Computed values

| Crystal | Symmetry | Method | Magnetic moment per atom [μ_B/atom] |
|---|---|---|---|
| Y3Sc2 | C2/c | r2SCAN | 0.67 |
| Ba3EuBr8 | I4/mmm | r²SCAN+rVV10 | 0.58 |
| CaNiSi4O10 | P2 | r²SCAN+U | 0.12 |
| Rb2PdCrS4 | Fddd | r²SCAN+rVV10 | 0.00 |
| Ni8RuRh2 | C2/m | r2SCAN | 0.86 |
| NbNi4Pd | F-43m | r2SCAN | 0.14 |
| RbCuMnBr6 | C2 | r²SCAN+U+rVV10 | 0.56 |
| Ni2PdPt8 | C2/m | r2SCAN | 0.40 |
| LaSc5Mg4 | P4/mmm | r2SCAN | 0.00 |
| KNi2O4 | P-1 | r²SCAN+U | 0.00 |
| Zr2PdCu | P4/mmm | r2SCAN | 0.00 |
| C16H20Cu2MgN2O22 | P-1 | r²SCAN+rVV10 | 0.00 |
| Zr2Fe12As7 | Pm | r2SCAN | 0.54 |
| Ce2Th3PaP6 | C2/m | r2SCAN | 0.00 |
| GdGa6 | P4/nbm | r2SCAN | 0.00 |
| Nb3WCr8 | P3m1 | r2SCAN | 0.00 |
| La3Ga2Sn2 | Immm | r2SCAN | 0.00 |
| UPt2Si2 | P4/nmm | r2SCAN | 0.00 |
| La2CrIr3As4 | P-4m2 | r2SCAN | 0.00 |
| Cr2HfS4 | C2/m | r2SCAN | 1.05 |
| Y6InGa2 | Immm | r2SCAN | 0.00 |
| LaSc3Zn2 | P4/mmm | r2SCAN | 0.00 |
| La5Au2In | I4/mcm | r2SCAN | 0.14 |
| AgMo2O2(PO4)(P2O7) | P21/c | r²SCAN+U | 0.00 |
| PuBrF | P4/nmm | r²SCAN+U | 0.00 |
| Th9PaO20 | P-1 | r2SCAN | 0.03 |
| TiCrPd14 | P4/mmm | r2SCAN | 0.00 |
| C7H8CuIN2O | P-1 | r²SCAN+rVV10 | 0.00 |
| MoFeB | Pnma | r2SCAN | 0.00 |
| CuTiSnS4 | Imma | r2SCAN | 0.00 |
| Gd3CBr5 | P-1 | r²SCAN+rVV10 | 0.00 |
| UCo6Ge6 | P6/mmm | r2SCAN | 0.22 |